{"compound": "bare Si(100), with buckled dimers (p(2×2)) versus methylated amorphous SiO2 (a model of SiOCH), with 2.8 Si-CH3 and 1.4 OH per nm²", "system": "initial uptake of GeH4 with no inhibitor, precursor at 10 Pa", "method": "transition-state theory on r²SCAN+rVV10 (no better than guessing on published processes)", "remark": "this method missed its lab check on sticking probabilities; first steps on ideal surfaces, not a film's selectivity; one patch of a glass that a learned potential made; the slab may have a lower form; this approach missed its lab check on selectivity; uptake on bare Si may be too low", "log10 of the uptake rate on bare Si over that on SiOCH (400 °C)": 13.4, "log10 of the uptake rate on bare Si over that on SiOCH (500 °C)": 11.6, "log10 of the uptake rate on bare Si over that on SiOCH (600 °C)": 10.0}
{"compound": "cubic aluminum phosphide", "system": "cobalt interstitial (Co(i)), with the pure elements as reservoirs", "method": "rev-vdW-DF2 with HSE06 band edges", "remark": "a lower state may be missing; not checked against measurements", "formation energy with Fermi level in mid gap [eV]": 1.73, "most stable charge with Fermi level in mid gap [e]": 1}
{"compound": "gas-phase ion-pair formation e⁻ + InMe3(NHMe2) → InMe2(NHMe2)⁺ + CH3⁻ + e⁻", "method": "PBE0-D3(BJ)//ωB97X-D3(BJ)", "remark": "not checked against measurements", "thermochemical threshold energy at 0 K [eV]": 7.72}
{"compound": "addition reaction WOCl4 + SiH4 → WH(SiH3O)Cl4 in the gas phase", "method": "transition-state theory with Eckart tunneling on CCSD(T)//ωB97X-D3(BJ)", "remark": "not checked against measurements; may be far slower at low pressure; its basis overbinds saddles with such heavy atoms, so the barrier is probably too low", "log10 of the rate constant in cm³ molecule⁻¹ s⁻¹ (100 °C, high-pressure limit)": -28.0, "log10 of the rate constant in cm³ molecule⁻¹ s⁻¹ (200 °C, high-pressure limit)": -24.9, "log10 of the rate constant in cm³ molecule⁻¹ s⁻¹ (300 °C, high-pressure limit)": -22.8, "log10 of the rate constant in cm³ molecule⁻¹ s⁻¹ (400 °C, high-pressure limit)": -21.3}
{"compound": "free pair of neutral strontium and tantalum atoms", "system": "lowest electronic state found, head-on collision, by centre-of-mass energy", "method": "scalar-relativistic Hartree-Fock", "remark": "not checked against measurements; lacks spin-orbit coupling, which matters here", "distance of closest approach (at 1 eV) [Å]": 2.486, "distance of closest approach (at 3 eV) [Å]": 2.173, "distance of closest approach (at 10 eV) [Å]": 1.814, "distance of closest approach (at 30 eV) [Å]": 1.514, "distance of closest approach (at 100 eV) [Å]": 1.202}
{"compound": "monoclinic hafnia", "space_group": "P21/c, no. 14", "system": "tantalum on the hafnium site (Ta(Hf)), charge -1, spin 1, about C1 symmetry, nucleus: O with 3 Hf at 2.12 to 2.21 Å and 1 Ta at 2.24 Å, 2.24 Å from the atom with the most spin", "method": "PBEsol on HSE06 geometries", "isotropic ¹⁷O hyperfine coupling a [MHz]": 1.95, "axial ¹⁷O hyperfine coupling b (A∥ = a + 2b) [MHz]": 1.04, "quadrupole coupling eQVzz/h of ¹⁷O [MHz]": -1.34, "net spin on the atom (in its Voronoi cell) [electrons]": 0.053}
{"compound": "bare Ru(0001) slab", "system": "tricarbonyl(trimethylenemethane)ruthenium adsorbed on a full inhibitor layer of iodoethane (bound by EtI → C2H4* + I* + ½ H2; 2.5 per nm²), 1.57 nm² cell, gas at 10 Pa", "method": "transition-state theory on rev-vdW-DF2//r²SCAN+rVV10", "remark": "not checked against measurements; with estimated vibrations", "log10 of the equilibrium fractional coverage by the intact molecule, ignoring reactions (250 °C)": -9.3}
{"compound": "zinc blende ZnO with Sr on 16.7% of the cation sites", "system": "stress-free, one quasi-random Zn40Sr8O48 cell", "method": "r²SCAN+rVV10", "remark": "the same calculation in HSE06 missed its lab check", "computed band gap (counting any defect levels) [eV]": 1.52}
{"compound": "a-InGaZnO4 model prepared by cooling at 270 K/ps", "system": "O atom (bonded to 2 In and 2 Zn; 2.91 Å from the defect) at interstitial H (charge +1; as a hydroxyl; nearest metals Zn at 2.5 Å, Ga at 2.6 Å, In at 2.6 Å, Zn at 2.9 Å and In at 3.1 Å)", "method": "HSE06 on r²SCAN geometries", "remark": "such values missed their lab check; a learned potential made the glass", "quadrupole coupling C_Q of ¹⁷O [MHz]": 3.28}
{"compound": "Ge–H bond cleavage in GeF3-H by HF2⁻ in aqueous solution", "system": "3 further explicit waters, etchant at 1 mol/L, associative path", "method": "LC-ωPBE-D3(BJ)/SMD//B3LYP-D4", "remark": "this method missed its lab check; ωB97M-V's barriers for Ge and SiGe are far above those from measured etch rates", "Gibbs energy barrier at 25 °C (largest rise from the reactants or any minimum reached first) [kJ/mol]": 60.5, "log10 of the Eyring rate per bond in s⁻¹ (25 °C, 1 mol/L of etchant)": 2.2}
{"compound": "full-Heusler Ga2RhLi", "system": "(110) top surface, current along [1-10], single crystal with fully diffuse surfaces", "method": "r²SCAN + a Boltzmann size-effect model", "remark": "not checked against measurements; its bulk resistivity comes from a calculation that missed its lab check", "square-wire resistivity at 295 K (5 nm wide) [μΩ cm]": 32.6, "square-wire resistivity at 295 K (10 nm wide) [μΩ cm]": 24.0, "square-wire resistivity at 295 K (20 nm wide) [μΩ cm]": 20.0}
{"compound": "gas-phase dissociation Te(OMe) → Te + OCH3", "method": "PBE0-D3(BJ)//ωB97X-D3(BJ)", "remark": "not checked against measurements", "bond dissociation energy at 0 K [eV]": 2.03}
{"compound": "bare Cu(111) slab", "system": "reaction [C6H6N]* + Hf(OiPr)4 → OiPr* + [C6H6N]Hf(OiPr)3 (Hf(OiPr)4 = tetraisopropoxohafnium) at a full inhibitor layer of aniline (bound by aniline → C6H6N* + ½ H2; 5.4 per nm²), 1.48 nm² cell", "method": "r²SCAN+rVV10", "remark": "a surface atom is drawn up, over an unknown barrier; an inhibitor lifts off the surface, over an unknown barrier; an unconfirmed saddle", "reacting Hf-N distance at the transition state [Å]": 2.26, "reacting Hf-O distance at the transition state [Å]": 3.02, "reacting O-Cu distance at the transition state [Å]": 1.79, "reacting N-Cu distance at the transition state [Å]": 1.89}
{"compound": "reaction Rh(MeCp)(chd)* + O* → Rh(MeCp)* + cyclo[CH(O)CHCH2CH2CHCH]* on Rh(211)", "system": "chd: 1,3-cyclohexadiene", "method": "harmonic transition-state theory on RPBE//rev-vdW-DF2", "remark": "the barrier may be too low, as DFT didn't follow the whole path; DFT didn't follow the whole path", "log10 of the backward rate constant in s⁻¹ (300 °C, per site at unit coverages)": -8.9}
{"compound": "HfO2 in the antipolar Pbca structure, dual-substituted on the cation sublattice with 12.5% La and 12.5% Nb", "system": "stress-free, one quasi-random Hf24La4Nb4O64 cell", "method": "r²SCAN+rVV10", "volume per cation site [Å³]": 34.10}
{"compound": "AlH(CH3)I* → AlHI* + CH3* on Al/Sc-terminated Al3Sc(111)", "method": "rev-vdW-DF2", "remark": "this method puts whole depositions too far uphill", "reaction energy (each species adsorbed separately) [eV]": 0.19}
{"compound": "H interstitial in amorphous Ga-Zn-O (Ga:Zn = 2:1)", "system": "mean over sites", "method": "HSE06 (relaxed in HSE06)", "remark": "a learned potential made the glass; not checked against measurements", "lowest single-hop barrier (charge +1, the proton moves to another O) [eV]": 0.74, "lowest single-hop barrier (charge -1, from H on metal to a hydroxyl) [eV]": 1.60}
{"compound": "wurtzite-type Al0.83Sc0.17N with lanthanum substituted on 8.33% of the cation sites", "system": "stress-free, one quasi-random Al36Sc8La4N48 cell", "method": "r²SCAN+rVV10", "remark": "this method missed its lab check", "optical permittivity perpendicular to c": 5.09, "optical permittivity along c": 5.24}
{"compound": "formation of CH3COOH and Si(OH)3(OSnH3) from CH3C(O)OOH and Si(OH)3(SnH3) in aqueous solution", "system": "undissociated molecules at 1 mol/L in pure water, no explicit solvent", "method": "LC-ωPBE-D3(BJ)/SMD//B3LYP-D4", "remark": "checked against only a few measurements", "Gibbs energy of reaction at 25 °C [kJ/mol]": -469.2}
{"compound": "elementary step Al(CH3CH(CH2)CH3)3* + CoCl2* → Al(CH3CH(CH2)CH3)3Cl* + CoCl* on CoAl(110) with mixed Al/Co termination", "method": "RPBE//rev-vdW-DF2", "remark": "may include the slab's own magnetism; the program warned about an electronic state; only an estimate, as no saddle converged; the top lies below the separated reactants or products", "activation barrier from the separately adsorbed reactants [eV]": -0.01}
{"compound": "methylated a-SiO2 slab modeling SiOCH, bearing 2.8 Si-CH3 groups and 1.4 OH groups per nm²", "system": "reaction O-H* + HfCp(OMe)3 → O-Hf(OMe)3* + CpH (HfCp(OMe)3 = (cyclopentadienyl)trimethoxohafnium), 1.45 nm² cell, gas at 10 Pa", "method": "transition-state theory on rev-vdW-DF2//r²SCAN+rVV10", "remark": "this method missed its lab check on sticking probabilities; one patch of a glass that a learned potential made; the slab may have a lower form; with estimated vibrations", "log10 of the net rate per site in s⁻¹, ignoring competing reactions (150 °C)": -4.1, "log10 of the net rate per site in s⁻¹, ignoring competing reactions (250 °C)": -4.2, "log10 of the net rate per site in s⁻¹, ignoring competing reactions (350 °C)": -4.3, "log10 of the net rate per site in s⁻¹, ignoring competing reactions (450 °C)": -4.3}
{"compound": "cobalt disilicide", "space_group": "Fm-3m, no. 225", "system": "ruthenium diffusion by exchange with a vacancy, on Co's site, paired with a vacancy of Co", "method": "DFT-r2SCAN", "Bader charge of Ru (in the lowest state) [e]": -1.29, "magnetic moment of Ru (in the lowest state) [μB]": 0.0, "relaxation volume (in the lowest state) [Å³]": 1.5, "shortest Ru-Si distance (in the lowest state) [Å]": 2.33}
{"compound": "AlH3 adsorbed on Al-terminated γ-TiAl(110)", "method": "rev-vdW-DF2", "zero-point energy change on adsorption [eV]": 0.06, "net Bader charge on the adsorbate [e]": -1.21, "work function change on adsorption (one adsorbate per 1.37 nm²) [eV]": 0.14, "highest harmonic wavenumber of the adsorbate [cm-1]": 1831}
{"compound": "otherwise bare Ge(001)-(2×1)", "system": "reaction PH2* → PH* + H* (decomposition of an adsorbed fragment; the group's H moves to a surface Ge atom that is two bonds from its site, and its P atom bonds to a surface Ge atom that is two bonds from its site) at the two atoms of one dimer (Ge-PH2 and Ge-H), 2.56 nm² cell", "method": "r²SCAN+rVV10", "remark": "not checked against measurements; a bare dimer is flat rather than buckled in some state", "reaction energy [eV]": 0.43, "reaction energy (to the product, at the best site found) [eV]": 0.00}